Hf2ZrNb2S10, Sb substituting for S (site 6 of 10) in a sheet, 10% Sb substitution by LDA → electronic density of states near the Fermi level (within about 0.4 eV) 0.341 states/eV per atom
Ti2SnN3Br (P4/mmm), neutral N-site vacancy (6-fold site), calculated in a cell of 28 atoms by revPBE → electronic density of states near the Fermi level (within about 0.4 eV) 0.467 states/eV per atom
Pt3Au (Cmmm) by WC → electronic density of states near the Fermi level (within about 0.4 eV) 1.076 states/eV per atom
IrRh2Al3 (C2/m), Cd substituting for Al (next to 2 Ir and 6 Rh), site fraction 1/12 by TPSS (remark: doubtful) → electronic density of states near the Fermi level (within about 0.4 eV) 0.227 states/eV per atom
Cu15Al4 (P4/mmm), Zn substituting for Al (site 2 of 2), 25% Zn substitution by r2SCAN+D3(BJ) → electronic density of states near the Fermi level (within about 0.4 eV) 0.283 states/eV per atom
Sc2TaNbRu4Si4 (Pm) by r2SCAN → electronic density of states near the Fermi level (within about 0.4 eV) 0.463 states/eV per atom, E_mix (ref. ScTaRu2Si2 and ScNbRu2Si2, both Pmn21) -0.175 meV per atom
ZnAl2 (P-3m1), Ga substituting for Zn, -3% (0001) biaxial strain ({111} of the parent cubic lattice), 1 out of 9 replaced by PBE (remark: doubtful) → electronic density of states near the Fermi level (within about 0.4 eV) 0.335 states/eV per atom
BaIn4Si3 (P4/mmm), neutral In-on-Si antisite (8-fold site), calculated in a cell of 32 atoms by LDA → electronic density of states near the Fermi level (within about 0.4 eV) 0.469 states/eV per atom
Ta6CN2 (P312), neutral Ta vacancy, 27-atom cell by PBEsol → electronic density of states near the Fermi level (within about 0.4 eV) 0.375 states/eV per atom
ThRu2B2 (Fddd), neutral Th-site vacancy, calculated in a cell of 30 atoms by r2SCAN → electronic density of states near the Fermi level (within about 0.4 eV) 0.344 states/eV per atom
MoAs2 (I4/mmm), neutral interstitial H atom, calculated in a cell of 27 atoms by LDA → electronic density of states near the Fermi level (within about 0.4 eV) 0.622 states/eV per atom
MoVS3Se (P3m1) by LDA → electronic density of states near the Fermi level (within about 0.4 eV) 0.398 states/eV per atom, spin polarisation near the Fermi level -9.42 %, maximum site-projected spin moment 0.375 μB